{"formula": "zincblende BP", "sg": "F-43m, no. 216", "xc": "DFT-PBEsol", "E_onset (α = 10 μm⁻¹) [eV]": 3.482, "power reflection coefficient at 589 nm [%]": 28.85, "refractive index n (λ = 589 nm)": 3.321, "extinction coefficient k at 589 nm": 0.000, "refractive index n (λ = 193 nm)": 2.575, "extinction coefficient k at 193 nm": 3.844, "measured": "refractive index = 3.1 (at 589 nm)"}
{"formula": "La4Se3S3", "sg": "P-1", "case": "2 + 2 superlattice", "xc": "GW (G₀W₀@r2SCAN)", "E_onset (α = 10 μm⁻¹) [eV]": 3.116, "power reflection coefficient at 589 nm [%]": 24.79, "refractive index n (λ = 589 nm)": 2.983, "extinction coefficient k at 589 nm": 0.038, "refractive index n (λ = 193 nm)": 2.444, "extinction coefficient k at 193 nm": 2.091}
{"formula": "BrClH2O2Sr2", "sg": "P3m1, no. 156", "xc": "DFT (r2SCAN)", "E_onset (α = 10 μm⁻¹) [eV]": 6.270, "power reflection coefficient at 589 nm [%]": 7.113, "refractive index n (λ = 589 nm)": 1.727, "extinction coefficient k at 589 nm": 0.000, "refractive index n (λ = 193 nm)": 2.220, "extinction coefficient k at 193 nm": 0.194}
{"formula": "LuKF4", "sg": "P4/mmm", "xc": "hybrid DFT (HSE06)", "E_onset (α = 10 μm⁻¹) [eV]": 10.20, "power reflection coefficient at 589 nm [%]": 3.899, "refractive index n (λ = 589 nm)": 1.492, "extinction coefficient k at 589 nm": 0.000, "refractive index n (λ = 193 nm)": 1.571, "extinction coefficient k at 193 nm": 0.000}
{"formula": "GaO4P", "sg": "I-4, no. 82", "xc": "DFT (r2SCAN)", "E_onset (α = 10 μm⁻¹) [eV]": 6.910, "power reflection coefficient at 589 nm [%]": 4.656, "refractive index n (λ = 589 nm)": 1.550, "extinction coefficient k at 589 nm": 0.000, "refractive index n (λ = 193 nm)": 1.807, "extinction coefficient k at 193 nm": 0.020, "measured": "GaO4P (quartz type, P3121): refractive index = 1.603 (at 589 nm)"}
{"formula": "Cd2Cs2LaS6Sc", "sg": "Amm2, no. 38", "case": "2 + 2 superlattice", "xc": "hybrid DFT (HSE06)", "E_onset (α = 10 μm⁻¹) [eV]": 3.833, "power reflection coefficient at 589 nm [%]": 14.97, "refractive index n (λ = 589 nm)": 2.262, "extinction coefficient k at 589 nm": 0.000, "refractive index n (λ = 193 nm)": 2.103, "extinction coefficient k at 193 nm": 1.244}
{"formula": "GeSSe", "sg": "P-4m2, no. 115", "case": "2 + 2 superlattice", "xc": "HSE06+D3(BJ)", "E_onset (α = 10 μm⁻¹) [eV]": 3.656, "power reflection coefficient at 589 nm [%]": 19.90, "refractive index n (λ = 589 nm)": 2.607, "extinction coefficient k at 589 nm": 0.095, "refractive index n (λ = 193 nm)": 2.471, "extinction coefficient k at 193 nm": 2.091}
{"formula": "O3SiSr", "sg": "Pm-3m, no. 221", "xc": "hybrid DFT (HSE06)", "E_onset (α = 10 μm⁻¹) [eV]": 8.342, "power reflection coefficient at 589 nm [%]": 9.202, "refractive index n (λ = 589 nm)": 1.871, "extinction coefficient k at 589 nm": 0.000, "refractive index n (λ = 193 nm)": 2.068, "extinction coefficient k at 193 nm": 0.088, "measured": "O3SiSr (monoclinic): refractive index = 1.599 (at 589 nm, smaller of two listed indices)"}
{"formula": "BaBi2Cd2H2Sr", "sg": "P2_1/m, no. 11", "case": "2 + 2 superlattice", "xc": "hybrid DFT (HSE06)", "E_onset (α = 10 μm⁻¹) [eV]": 1.921, "power reflection coefficient at 589 nm [%]": 40.71, "refractive index n (λ = 589 nm)": 4.416, "refractive index n (λ = 193 nm)": 0.937, "extinction coefficient k at 193 nm": 1.802}
{"formula": "GeSe4Sn", "sg": "I-4, no. 82", "case": "1 + 1 superlattice", "xc": "DFT (r2SCAN)", "E_onset (α = 10 μm⁻¹) [eV]": 2.326, "power reflection coefficient at 589 nm [%]": 28.45, "refractive index n (λ = 589 nm)": 3.282, "extinction coefficient k at 589 nm": 0.115, "refractive index n (λ = 193 nm)": 1.855, "extinction coefficient k at 193 nm": 1.845}
{"formula": "cubic SrTiO3", "sg": "Pm-3m", "xc": "revTPSS", "E_onset (α = 10 μm⁻¹) [eV]": 2.722, "power reflection coefficient at 589 nm [%]": 22.22, "refractive index n (λ = 589 nm)": 2.783, "extinction coefficient k at 589 nm": 0.002, "refractive index n (λ = 193 nm)": 1.799, "extinction coefficient k at 193 nm": 0.793, "measured": "refractive index = 2.38 (cubic, at 656.3 nm)"}
{"formula": "BaCdBiH", "sg": "P4/nmm", "xc": "r2SCAN+D4", "E_onset (α = 10 μm⁻¹) [eV]": 1.720, "power reflection coefficient at 589 nm [%]": 44.34, "refractive index n (λ = 589 nm)": 4.552, "extinction coefficient k at 589 nm": 1.374, "refractive index n (λ = 193 nm)": 0.892, "extinction coefficient k at 193 nm": 1.659}
{"formula": "indium sulfide (InS)", "sg": "Pnnm, no. 58", "xc": "DFT (r2SCAN)", "E_onset (α = 10 μm⁻¹) [eV]": 2.367, "power reflection coefficient at 589 nm [%]": 30.25, "refractive index n (λ = 589 nm)": 3.443, "extinction coefficient k at 589 nm": 0.071, "refractive index n (λ = 193 nm)": 1.779, "extinction coefficient k at 193 nm": 1.847}
{"formula": "C2CsN2Rb", "sg": "Pm, no. 6", "case": "1 + 1 superlattice", "xc": "DD-PBE0", "E_onset (α = 10 μm⁻¹) [eV]": 9.692, "power reflection coefficient at 589 nm [%]": 4.003, "refractive index n (λ = 589 nm)": 1.500, "extinction coefficient k at 589 nm": 0.000, "refractive index n (λ = 193 nm)": 1.595, "extinction coefficient k at 193 nm": 0.000}